First-principles data

compound	symmetry	system	functional	remark	electronic density of states near the Fermi level (within about 0.4 eV) [states/eV per atom]
TaZn3	P4/mmm	Cu substituting for Zn (next to 4 Ta and 8 Zn), 1 in 24	BEEF-vdW	-	0.257
NiAs-type aluminum phosphide	-	Pd_Al defect, site fraction 1/24	r2SCAN+D3(BJ)-ATM	-	0.141
AlIn₃Pd₄	P4/mmm, no. 123	-	MS-B86bl	doubtful	0.308
LuAuAl	P31m	Y substituting for Lu, 1 in 9	PBEsol	-	0.490
La3Te2S	P-3m1	neutral La interstitial, 24-atom cell	r²SCAN	-	0.567
Ta2Ga	I4/mmm	-	PBEsol	-	0.778
Ga₅Mg	C2/m, no. 12	Mg_Ga⁰ defect (site 1 of 3), calculated in a cell of 36 atoms	r²SCAN	-	0.346
Zn₂Sn₂SrBaSb₄	Cm, no. 8	-	TM	-	0.154